Q: What does r2SCAN give for InGaZnO4 (0001) (R3m, No. 160) (cation-ordered R3m structure, 17.2 Å slab, relaxed in the 1×1 cell, cut between atomic planes 1.96 Å apart, with O outermost on one side and Ga and O on the other, on the side cut with Ga and O outermost, for the O atom 2.29 Å below the outermost atom) (remark: a lower structure may be missing; may depend on the slab's thickness)?
A: The outward displacement from the ideal bulk position is 0.07 angstrom, the in-plane displacement from the bulk position is 0.00 angstrom, the Bader effective charge Q is -1.32 e, the minimum O-Ga distance is 1.894 angstrom and the on-site magnetic moment m is 0.00 μB.

Task: estimate the r2SCAN result for SiC (100) (F-43m, No. 216) (19.6 Å slab, relaxed in the 1×1 cell, cut between atomic planes 1.09 Å apart, with Si outermost on one side and C on the other, on the side cut with C outermost, for the outermost Si atom) (remark: may depend on the slab's thickness).
Answer: outward displacement from the ideal bulk position 1.39 angstrom, in-plane displacement from the bulk position 2.18 angstrom, Bader effective charge Q 1.27 e and minimum Si-C distance 1.913 angstrom

Task: estimate the r2SCAN result for the (001) surface of NiGe (Pnma) (MnP-type structure, axes b < a < c, 17.4 Å slab, relaxed in the 1×1 cell, cut between atomic planes 1.00 Å apart, with Ge outermost on both sides, for the Ge atom 1.75 Å below the outermost atom).
Answer: outward displacement from the ideal bulk position 0.11 angstrom, in-plane displacement from the bulk position 0.03 angstrom, Bader effective charge Q 0.13 e and minimum Ge-Ni distance 2.335 angstrom

Q: What does PBEsol give for the step along [1-210] (that of faces tilted towards (10-10)) on the (10-11) surface of Co (P63/mmc, No. 194) ((30-32) vicinal slab, no reconstruction, step height 1 layer, terrace width 12.5 Å, short first interlayer spacing on the terrace, second-lowest-energy step-edge termination (PBEsol), minimum coordination number 6 at Co, mean for Co sites of coordination number 9 within 2.92 Å)?
A: The atomic shift from the bulk-truncated position perpendicular to the vicinal plane (positive toward the vacuum) is -0.02 angstrom, the average bond length change relative to bulk is -0.6 %, the occupied d-band center relative to the Fermi level is -2.04 eV and the on-site magnetic moment m is 1.70 μB.

Q: What does r2SCAN give for InN (10-10) (P63mc, No. 186) (wurtzite phase, slab thickness 18.4 Å, optimized in a 1×1 cell, interplanar distance 2.05 Å at the cut, each surface terminated by In and N, In site at a depth of 0.93 Å from the outermost atom)?
A: The outward displacement from the ideal bulk position is 0.09 angstrom, the in-plane displacement from the bulk position is 0.01 angstrom, the Bader effective charge Q is 1.54 e and the minimum In-N distance is 2.107 angstrom.

Q: What does r2SCAN give for FeAl (111) (Pm-3m, No. 221) (slab thickness 16.4 Å, surface cell 1×1, ions relaxed, plane spacing d = 0.82 Å at the cut, as-cut terminations Fe and Al, Al side, Fe atom at depth 0.79 Å (outermost atom at 0)) (remark: a lower, probably false magnetic state was set aside)?
A: The outward displacement from the ideal bulk position is -0.01 angstrom, the in-plane displacement from the bulk position is 0.00 angstrom, the Bader effective charge Q is -1.99 e and the minimum Fe-Al distance is 2.451 angstrom.

Task: estimate the r2SCAN result for TiSi (010) (Pnma, No. 62) (FeB-type structure, axes b < c < a, 18.2 Å slab, relaxed in the 1×1 cell, cut between atomic planes 1.82 Å apart, with Ti and Si outermost on both sides, for the Ti atom 0.27 Å below the outermost atom).
Answer: outward displacement from the ideal bulk position -0.18 angstrom, in-plane displacement from the bulk position 0.08 angstrom, Bader effective charge Q 1.20 e and minimum Ti-Si distance 2.498 angstrom

Q: What does r2SCAN give for the (110) surface of BaTiO3 (P4mm) (tetragonal perovskite structure, 16.8 Å slab, relaxed in the 1×1 cell, a cut that shares one atomic plane's atoms between the two sides, with O outermost on both sides, for the O atom 1.19 Å below the outermost atom) (remark: in r2SCAN the structure is unstable, or nearly so, even before it's strained; may depend on the slab's thickness)?
A: The outward displacement from the ideal bulk position is -0.04 angstrom, the in-plane displacement from the bulk position is 0.16 angstrom, the Bader effective charge Q is -1.32 e and the minimum O-Ti distance is 1.896 angstrom.

Q: What does r2SCAN give for Sb (0001) (R-3m, No. 166) (A7 structure, 19.4 Å slab, relaxed in the 1×1 cell, cut between atomic planes 2.37 Å apart, for the outermost Sb atom)?
A: The outward displacement from the ideal bulk position is 0.02 angstrom, the in-plane displacement from the bulk position is 0.00 angstrom, the Bader effective charge Q is -0.02 e and the closest Sb–Sb separation is 2.923 angstrom.

Task: estimate the r2SCAN result for IrSi (001) (Pnma, No. 62) (MnP-type, lattice axes b < a < c, slab thickness 18.8 Å, relaxed 1×1, cut between layers separated by 0.79 Å, Si outermost on each side, Ir lying 0.80 Å under the outermost atom) (remark: r2SCAN probably overstates the clean faces' magnetism).
Answer: outward displacement from the ideal bulk position -0.10 angstrom, in-plane displacement from the bulk position 0.02 angstrom, Bader effective charge Q -1.54 e and minimum Ir-Si distance 2.371 angstrom